Computed values

Ga2NiV (#123)
functional: DFT (LDA)
N(E) within ~0.2 eV of E_F: 0.509 states/eV per atom
average v_F: 3.586 10⁵ m/s

Sc3SeP2 (#71)
functional: HISS+SOC
N(E) within ~0.2 eV of E_F: 0.224 states/eV per atom

PdTiSi (#186)
functional: DFT-r2SCAN
N(E) within ~0.2 eV of E_F: 0.353 states/eV per atom
intraband plasma frequency ω_p (isotropic average): 1.930 eV
intraband plasma frequency ω_p (E ∥ ab): 2.092 eV
Drude plasma energy ħω_p along the c axis: 1.554 eV
ρ_0λ averaged over transport directions: 36.52 10⁻¹⁶ Ω m²
product of resistivity and electron mean free path in the ab plane: 35.67 10⁻¹⁶ Ω m²

Ti4C2GeAl (#187)
functional: SCAN
N(E) within ~0.2 eV of E_F: 0.372 states/eV per atom

Cu2Ru2YC (#123)
functional: DFT-r2SCAN
N(E) within ~0.2 eV of E_F: 0.664 states/eV per atom
intraband plasma frequency ω_p (isotropic average): 3.713 eV
intraband plasma frequency ω_p (E ∥ ab): 3.674 eV
Drude plasma energy ħω_p along the c axis: 3.791 eV
ρ_0λ averaged over transport directions: 12.99 10⁻¹⁶ Ω m²
product of resistivity and electron mean free path in the ab plane: 12.49 10⁻¹⁶ Ω m²

Ti2PdNi3Al2 (P-4m2), +4.5% shear strain between [001] and [100]
functional: DFT-PBEsol
N(E) within ~0.2 eV of E_F: 0.775 states/eV per atom
strain energy: 6.272 meV per atom
shear stress component: 3.705 GPa

La2Pt2Al (Immm), on the lattice of La2Ni2Al
functional: DFT-r2SCAN
N(E) within ~0.2 eV of E_F: 0.606 states/eV per atom

BiCuSr (#187)
functional: rMS-RPBEl
N(E) within ~0.2 eV of E_F: 0.256 states/eV per atom
average v_F: 3.868 10⁵ m/s

CsCl-type LiPd
functional: r2SCAN+rVV10
N(E) within ~0.2 eV of E_F: 0.309 states/eV per atom
average v_F: 8.139 10⁵ m/s
intraband plasma frequency ω_p (isotropic average): 7.246 eV
ρ_0λ averaged over transport directions: 9.995 10⁻¹⁶ Ω m²

AuMo2C (#194)
functional: DFT-r2SCAN
N(E) within ~0.2 eV of E_F: 0.593 states/eV per atom

A15 Nb3Pt (Pm-3n)
functional: DFT-PBEsol
N(E) within ~0.2 eV of E_F: 1.269 states/eV per atom

Zn2Cu4Y (#139), +2.25% (001) biaxial strain, out-of-plane dimension fixed
functional: r2SCAN+SOC
N(E) within ~0.2 eV of E_F: 0.456 states/eV per atom
strain energy: 11.68 meV per atom
mean in-plane normal stress in the tension-positive convention: 5.440 GPa

AlFe2 (#140)
functional: r2SCAN+rVV10
N(E) within ~0.2 eV of E_F: 0.404 states/eV per atom
spin polarisation of the electronic states near the Fermi level: -47.77 %
largest atomic spin magnetic moment: 2.692 Bohr magnetons

Al3Cu (#12)
functional: DFT-HSE06
N(E) within ~0.2 eV of E_F: 0.294 states/eV per atom
average v_F: 12.65 10⁵ m/s

NiPtHf2 (#38)
functional: DFT-HSE06
N(E) within ~0.2 eV of E_F: 0.446 states/eV per atom
average v_F: 4.203 10⁵ m/s

Cu2YMg (#194)
functional: DFT-r2SCAN
N(E) within ~0.2 eV of E_F: 0.717 states/eV per atom